DFT results

At the PBEsol+DMFT level, NiCo3S6 [R-3] shows a largest long-lived d-shell local moment in the paramagnetic state of 0.221 Bohr magnetons, a maximum instantaneous local moment of a d shell of 1.346 Bohr magnetons and a quasiparticle mass enhancement of 1.294.

At the PBEsol+DMFT level, Ni3PtFe2Co2 [I4mm] shows a largest long-lived d-shell local moment in the paramagnetic state of 2.234 Bohr magnetons and a maximum instantaneous local moment of a d shell of 2.595 Bohr magnetons.

At the PBEsol+DMFT level, Fe2WV3 [P4/mmm] shows a largest long-lived d-shell local moment in the paramagnetic state of 0.578 Bohr magnetons, a maximum instantaneous local moment of a d shell of 1.887 Bohr magnetons and a quasiparticle mass enhancement of 1.621.

According to PBEsol+DMFT, MnCuSrGe2 [F222] (I-4m2-type ordering) has a largest long-lived d-shell local moment in the paramagnetic state of 3.125 Bohr magnetons and a maximum instantaneous local moment of a d shell of 3.358 Bohr magnetons.

According to PBEsol+DMFT, Ta2Ni2AlIn [P-4m2] (on the lattice of Ta2Pt2AlIn) has a largest long-lived d-shell local moment in the paramagnetic state of 0.008 Bohr magnetons and a maximum instantaneous local moment of a d shell of 1.060 Bohr magnetons.

At the PBEsol+DMFT level, SnFe7 [I4/mmm] shows a largest long-lived d-shell local moment in the paramagnetic state of 2.427 Bohr magnetons and a maximum instantaneous local moment of a d shell of 2.667 Bohr magnetons.

At the PBEsol+DMFT level, Cu2La2O5 [Pbam] ((100) plane strained biaxially by -0.8%) shows a largest long-lived d-shell local moment in the paramagnetic state of 0.776 Bohr magnetons and a maximum instantaneous local moment of a d shell of 0.919 Bohr magnetons.

At the PBEsol+DMFT level, Nb2PdSe6 [C2/m] ((100)-plane biaxial strain: -1.5%, cell clamped out of plane) shows a largest long-lived d-shell local moment in the paramagnetic state of 0.054 Bohr magnetons, a maximum instantaneous local moment of a d shell of 1.674 Bohr magnetons and a quasiparticle mass enhancement of 1.061.

At the PBEsol+DMFT level, AlMn2MoB4 [Pmmm] shows a largest long-lived d-shell local moment in the paramagnetic state of 1.097 Bohr magnetons, a maximum instantaneous local moment of a d shell of 2.158 Bohr magnetons and a quasiparticle mass enhancement of 2.613.

According to PBEsol+DMFT, HfTiNi2Si2 [R3m] (-1.5% biaxial strain in the (0001) plane) has a largest long-lived d-shell local moment in the paramagnetic state of 0.059 Bohr magnetons and a maximum instantaneous local moment of a d shell of 1.603 Bohr magnetons.

According to PBEsol+DMFT, MnGdSi [P4/nmm] has a largest long-lived d-shell local moment in the paramagnetic state of 1.933 Bohr magnetons and a maximum instantaneous local moment of a d shell of 2.620 Bohr magnetons.

At the PBEsol+DMFT level, Ni2PdCo3 [P2/m] shows a largest long-lived d-shell local moment in the paramagnetic state of 1.405 Bohr magnetons, a maximum instantaneous local moment of a d shell of 1.804 Bohr magnetons and a quasiparticle mass enhancement of 3.346.

According to PBEsol+DMFT, NiPtFe4 [Cmmm] ((001) plane strained biaxially by -0.8%) has a largest long-lived d-shell local moment in the paramagnetic state of 1.888 Bohr magnetons, a maximum instantaneous local moment of a d shell of 2.442 Bohr magnetons and a quasiparticle mass enhancement of 4.093.

According to PBEsol+DMFT, PbNi5Si [P4/mmm] (fixed Ni5GeSi cell) has a largest long-lived d-shell local moment in the paramagnetic state of 0.027 Bohr magnetons, a maximum instantaneous local moment of a d shell of 0.946 Bohr magnetons and a quasiparticle mass enhancement of 1.245.

According to PBEsol+DMFT, Zn3Mn2Zr [P4/mmm] ((001) plane strained biaxially by -3%) has a largest long-lived d-shell local moment in the paramagnetic state of 3.314 Bohr magnetons and a maximum instantaneous local moment of a d shell of 3.481 Bohr magnetons.

At the PBEsol+DMFT level, AlCoF6 [R-3] (fixed IrAlF6 cell) shows a largest long-lived d-shell local moment in the paramagnetic state of 3.823 Bohr magnetons and a maximum instantaneous local moment of a d shell of 3.844 Bohr magnetons.